crystal	symmetry	theory	result
Nb4C3	No. 166	r2SCAN meta-GGA	energy of formation -0.65 eV per atom
CaSbSe2I	C2/m	DD-r²SCANH with spin-orbit coupling	excess of the least direct gap over the band gap by DD-r2SCANH 0.04 eV